formula  case  theory  remark  log10(k_f/s⁻¹) at 200 °C  log10(k_f/s⁻¹) at 300 °C  log10(k_f/s⁻¹) at 400 °C  common logarithm of the reaction probability per molecule striking the surface from the gas at 300 °C
decomposition of surface-bound MoO2Cl2 to surface-bound MoO2Cl and Cl on Mo(110) with 23.2 coadsorbed B atoms per nm²  1.12 nm² surface supercell  harmonic transition-state theory on r2SCAN+rVV10//rev-vdW-DF2  the same calculation in rev-vdW-DF2 missed its lab check on clean surfaces' barriers; may be too fast, as any rise to the separated fragments isn't counted  6.3  7.3  8.1  0.0